AlBP2, sheet / HSE06 / ionisation energy: 5.67 eV
Nb3VC2N2 [R3m, rhombohedral] / r2SCAN / ρ: 7.556 g/cm^3 / average nearest-neighbour interatomic distance: 2.170 Å / unit-cell edge length a: 3.097 Å / c-axis length: 30.29 Å / mean bond length between the Nb site and its 6 nearest neighbours: 2.208 Å
Y2InGaO6 [R3, rhombohedral], on the lattice of Sc2InGaO6 / GW (G0W0 from PBE) / calculated minimum direct band gap: 5.364 eV
Mg5Cd3S8 [P-4] / PET-MAD-S 1.6 (machine-learned potential) / heat of formation: -1.36 eV/atom
Pb3ZrTi2O9 [Pm, monoclinic], -1% uniaxial strain along [010] / PBEsol / unit-cell edge length a: 5.832 Å / length of lattice vector b: 3.920 Å / c-axis length: 8.959 Å / ρ: 7.974 g/cm^3 / average nearest-neighbour interatomic distance: 2.015 Å / shortest Zr nearest-neighbour distance: 1.959 Å
Ge2Si [P3m1, trigonal] / PBE / calculated minimum direct band gap: 0.533 eV
Sn2Ge3Si3 [Cm, monoclinic], +2.4% uniaxial strain along [100] / PBEsol / density of states within about 0.4 eV of the Fermi energy: 0.075 states/eV per atom / strain energy: 5.284 meV/atom / uniaxial stress (tension positive): 2.822 GPa
ScTiAl2O6 [P-3m1, trigonal] / PBE / net magnetization: 0.10 μB/atom
HfZr3O8 [I-42m, tetragonal], at 3 GPa / SevenNet-l3i5+D3(BJ) (machine-learned potential) (remark: without LO-TO splitting) / highest optical phonon frequency at Γ: 689 cm⁻¹
ScInSi2O7 [C2, monoclinic] / HSE03 / calculated band gap Eg: 4.96 eV
2H-germanium, +1.6% uniaxial strain along [11-20] / PET-OMat-S (machine-learned potential) / strain energy: 1.741 meV/atom / uniaxial stress (tension positive): 1.488 GPa
HfTaSi2 [P4/mmm, tetragonal] / r2SCAN / V/N: 17.9 Å3/atom
hafnium germanate (HfGeO4) [Cmmm, orthorhombic] / r2SCAN / calculated minimum direct band gap: 2.068 eV
GaAlAs2 [P3m1, trigonal] / PBE / C33: 140.0 GPa / C44: 32.43 GPa / Hill-averaged Poisson ratio: 0.247 / HV (empirical estimate): 5.978 GPa / longitudinal acoustic velocity (polycrystalline average): 5.251 km/s / S-wave velocity of the polycrystalline material: 3.044 km/s
MAX-phase Ta2GaC / revTPSS / V/N: 14.0 Å3/atom
tungsten phosphide (WP) [I41md, tetragonal] / PBE / density of states within about 0.2 eV of the Fermi energy: 0.546 states/eV per atom / mean Fermi velocity ⟨vF⟩: 4.660 10⁵ m/s
cubic gallium(III) arsenide / LDA / B0: 76 GPa [lab value: bulk modulus = 75.5 GPa]
Nb3TaO8 [C222, orthorhombic] / LDA / density of states within about 0.4 eV of the Fermi energy: 0.215 states/eV per atom
Ba3ZnP2S [P4/mmm, tetragonal], at 1 GPa / PET-MAD-S 1.6 (machine-learned potential) (remark: without LO-TO splitting) / highest optical phonon frequency at Γ: 419 cm⁻¹
GaGe2SbTe5 [P3m1, trigonal] / r²SCAN+rVV10 / V/N: 28.2 Å3/atom
CdMnTe2 [C2/m, monoclinic] / MACE-MPA-0 (machine-learned potential) / V/N: 26.7 Å3/atom
HgZnSSe [R3m], +3% biaxial strain in the (0001) plane / CHGNet 0.3.0 (machine-learned potential) / lowest optical phonon frequency at Γ (imaginary shown as negative): 29.52 cm⁻¹
Tl2InSbS4 [P-42c, tetragonal] / PW91 (remark: doubtful) / electron effective mass m*: 0.42 m_0
CaCd2As2 [P-3m1, trigonal] / WC (remark: without LO-TO splitting) / highest optical phonon frequency at Γ: 193 cm⁻¹